Simulation summary

- Ga1 K2 O4 Sc1 [P2/m]: HSE06 theoretical density 4.132 g/cm3, average nearest-neighbour interatomic distance 2.227 Å, a 5.423 Å, unit cell dimension b 3.134 Å, c 6.344 Å, lattice angle β of the conventional cell 106.8 degrees
- C6 Nb5 W1 [P6̄m2]: LDA D(E) averaged from about 0.4 eV below to about 0.4 eV above EF 0.678 states/eV per atom
- AuSnSb [P3m1]: HSE06 D(E) averaged from about 0.2 eV below to about 0.2 eV above EF 0.384 states/eV per atom, ⟨vF⟩ 12.57 10⁵ m/s
- Al2CO [I-42d], -1% uniaxial strain along [100]: mBEEF theoretical Eg^dir 2.863 eV
- CuAlTe2 [Pm], at 2 GPa: HSE06+D3 (remark: doubtful) volume per atom 24.4 Å^3/atom
- AuNa2Ag [I-4m2]: PBEsol theoretical density 7.390 g/cm3, average nearest-neighbour interatomic distance 2.947 Å, average bond length from Ag to its 12 closest atoms 3.098 Å, average bond length from Na to its 12 closest atoms 3.098 Å
- Ba4PBiO [I4mm], +1.5% shear strain between [100] and [001]: r²SCAN E_strain 0.405 meV atom⁻¹, shear stress 0.246 GPa
- Cu2 Hg1 In2 Se5 [Cm]: GAM formation energy from the elements -0.26 eV atom⁻¹